Calculated properties

Ge13C (space group I-4m2) was studied in PET-OMAD-S (machine-learned potential), where its E_form equals 0.18 eV/atom.

Within rVV10, trigonal Mo2TiS3Se3 (space group P3m1) (using the Hf2TiS3Se3 cell parameters) is found to have a calculated VBM–CBM gap of 0.00 eV.

CdZn5S5Se (space group P3m1) was studied in PBEsol, where its atomic volume equals 20.6 A^3/atom.

YHfIrZn (space group F-43m) was studied in MACE-MPA-0 (machine-learned potential), where its lowest Γ-point phonon frequency excluding acoustic modes (imaginary reported as negative) equals 46.30 cm-1.

trigonal Nb2Ru (space group P-3m1) was studied in HSE12s, where its atomic volume equals 16.1 A^3/atom.

rhombohedral KIBr2 (space group R-3m) was studied in r2SCAN, where its calculated minimum direct band gap equals 2.301 eV.

Within r2SCAN, tetragonal Au3Pd2 (space group I4/mmm) (remark: without LO-TO splitting) is found to have a maximum zone-center phonon frequency (no LO-TO splitting) of 179 cm-1.

Within r2SCAN+D3(BJ), trigonal ZrSn2Se6 (space group P-3m1) (remark: without LO-TO splitting) is found to have a maximum zone-center phonon frequency (no LO-TO splitting) of 262 cm-1.

PtNiCuAl3 (space group P4mm) was studied in vdW-DF2, where its E_form equals -0.56 eV/atom.

tetragonal CaPdPtGa2 (space group I-4m2) was studied in r2SCAN-L (remark: doubtful: it includes the strain energy of another functional's geometry), where its E_form equals -0.78 eV/atom.

Within r2SCAN, NbW2RuC4 (space group Cmm2) is found to have a crystal density of 12.10 g/cc, a mean nearest-neighbor separation of 2.184 Å, a cell parameter a of 5.638 Å, a b-axis lattice constant of 5.847 Å, a lattice parameter c of 5.077 Å and a ⟨d⟩ from the Ru site to its 6 NNs of 2.214 Å.

rhombohedral Sr2AuO2Br (space group R-3m) was studied in PET-OMAD-S (machine-learned potential), where its stiffness matrix element C44 equals 12.65 GPa, its ν_VRH equals 0.349, its polycrystalline P-wave velocity equals 3.509 km s⁻¹, its isotropic aggregate VS equals 1.691 km s⁻¹ and its ΘD (elastic) equals 200.2 K.